Computed values

1. Ca2Zn2In (P4/mbm), Pb substituting for In, 1 in 6: r²SCAN a-axis length 7.627 angstrom, unit cell dimension c 4.198 angstrom, average distance from the dopant site to its 4 nearest neighbors 3.133 angstrom, relative change in volume per atom 0.503 %
2. ordered BaIrSn0.5Si0.5 (P4mm), bismuth substitutional on tin, 1 out of 4: GGA-PBEsol a-axis length 4.227 angstrom, unit cell dimension c 9.575 angstrom, average distance from the dopant site to its 4 nearest neighbors 2.716 angstrom, relative change in volume per atom 7.674 %
3. ordered In0.25Ga0.75As0.5Sb0.5 (C2): r²SCAN a-axis length 13.36 angstrom, b 6.011 angstrom, unit cell dimension c 6.020 angstrom
4. ordered Ta1.5Nb0.5V3Si3 (Amm2): r²SCAN a-axis length 4.889 angstrom, b 12.91 angstrom, unit cell dimension c 7.111 angstrom
5. Ta2W2VC5 (I4/mmm): r²SCAN a-axis length 3.097 angstrom, unit cell dimension c 21.79 angstrom
6. Ag4Hg2Sn2S5ClSe2 (Cm), two widely spaced dopants: r²SCAN a-axis length 15.02 angstrom, b 16.07 angstrom, unit cell dimension c 8.395 angstrom, shortest Cl–Cl distance 6.351 angstrom
7. CaMg5La4 (P4/mmm): r²SCAN a-axis length 3.995 angstrom, unit cell dimension c 19.78 angstrom, ρ 3.772 g/cm3, mean distance to the closest neighbouring atom 3.439 angstrom, closest atom–atom distance 3.430 angstrom
8. Cu2ZnO4 (Fd-3m): r²SCAN a-axis length 8.282 angstrom, ρ 5.997 g/cm3, mean distance to the closest neighbouring atom 1.960 angstrom, mean Zn–neighbor distance (4 nearest neighbors) 1.951 angstrom
9. ordered W0.25Mo0.75Se2 (P-6m2), chlorine substitutional on selenium (site 2 of 4), x_Cl = 4.17%: r²SCAN+D3(BJ) a-axis length 3.297 angstrom, unit cell dimension c 25.97 angstrom, average distance from the dopant site to its 3 nearest neighbors 2.503 angstrom, relative change in volume per atom -0.558 %
10. Sr4Au3Bi (I4/mmm), silver substitutional on gold (site 1 of 2), 1 out of 15: r²SCAN a-axis length 5.542 angstrom, unit cell dimension c 15.49 angstrom, average distance from the dopant site to its 8 nearest neighbors 3.457 angstrom, relative change in volume per atom 0.226 %
11. ordered PbS0.75Se0.25 (P21/m): HSE a-axis length 8.517 angstrom, b 4.257 angstrom, unit cell dimension c 12.77 angstrom, ρ 7.637 g/cm3, mean distance to the closest neighbouring atom 2.978 angstrom, lattice parameter β (conventional cell) 109.4 degrees
12. HfSe3 (P21/m), sodium substitutional on hafnium, x_Na = 25%: r²SCAN+D3(BJ) a-axis length 5.469 angstrom, b 3.703 angstrom, unit cell dimension c 9.841 angstrom, average distance from the dopant site to its 8 nearest neighbors 2.993 angstrom, relative change in volume per atom 4.921 %
13. HfRhNi2 (P4/mmm), Co substituting for Rh, 1 in 8: r²SCAN a-axis length 3.744 angstrom, unit cell dimension c 3.823 angstrom, average distance from the dopant site to its 12 nearest neighbors 2.640 angstrom, relative change in volume per atom -0.724 %
14. V2CrS4Se2 (P3m1), bromine substitutional on selenium (site 2 of 2), 1 out of 8: r²SCAN+rVV10 (remark: doubtful: the cells may be in different spin or electronic states, so their differences needn't come from the stated change) a-axis length 3.243 angstrom, unit cell dimension c 19.12 angstrom, average distance from the dopant site to its 3 nearest neighbors 2.593 angstrom, relative change in volume per atom 4.043 %
15. SrLaPd2As2 (P-3m1), potassium substitutional on strontium, 1 out of 4: r²SCAN a-axis length 4.326 angstrom, unit cell dimension c 8.625 angstrom, average distance from the dopant site to its 12 nearest neighbors 3.377 angstrom, relative change in volume per atom 0.905 %
16. RuCd2C6N6 (P-31m), mercury substitutional on cadmium, 1 out of 6: HSE a-axis length 6.417 angstrom, unit cell dimension c 6.588 angstrom, average distance from the dopant site to its 6 nearest neighbors 2.417 angstrom, relative change in volume per atom 0.454 %
17. Fe3Co2Ni3 (P4mm): GGA-PBEsol a-axis length 2.438 angstrom, unit cell dimension c 14.37 angstrom, ρ 8.966 g/cm3, mean distance to the closest neighbouring atom 2.436 angstrom, closest atom–atom distance 2.430 angstrom
18. In4Al3P4As3 (P1): HSE a-axis length 4.092 angstrom, b 7.074 angstrom, unit cell dimension c 12.31 angstrom
19. PbZnSe2 (P63mc): rev-vdW-DF2 a-axis length 4.070 angstrom, unit cell dimension c 15.28 angstrom, ρ 6.523 g/cm3, mean distance to the closest neighbouring atom 2.588 angstrom, mean interlayer distance 7.638 angstrom
20. delafossite CuAlO2 (R-3m), In substituting for Cu, 1 in 7: r²SCAN a-axis length 2.852 angstrom, unit cell dimension c 17.40 angstrom, average distance from the dopant site to its 2 nearest neighbors 2.195 angstrom, relative change in volume per atom 3.202 %
21. rhombohedral BaBiO3, yttrium substitutional on bismuth (site 1 of 2), 1 out of 6: HSE a-axis length 6.137 angstrom, unit cell dimension c 14.89 angstrom, average distance from the dopant site to its 6 nearest neighbors 2.244 angstrom, relative change in volume per atom -1.482 %
22. ordered BiSeCl0.5I0.5 (P3m1), sulfur substitutional on iodine, 1 out of 4: r²SCAN+D3(BJ) a-axis length 4.122 angstrom, unit cell dimension c 12.92 angstrom, average distance from the dopant site to its 3 nearest neighbors 2.766 angstrom, relative change in volume per atom -1.714 %
23. 4H-Ag (P63/mmc), Cu substituting for Ag (site 2 of 2), 1 in 36: r²SCAN a-axis length 2.894 angstrom, unit cell dimension c 9.470 angstrom, average distance from the dopant site to its 12 nearest neighbors 2.855 angstrom, relative change in volume per atom -0.831 %
24. HfRh6Sb (P4/mmm), copper substitutional on rhodium (site 2 of 2), 1 out of 24: r²SCAN a-axis length 5.524 angstrom, unit cell dimension c 3.940 angstrom, average distance from the dopant site to its 12 nearest neighbors 2.765 angstrom, relative change in volume per atom -0.254 %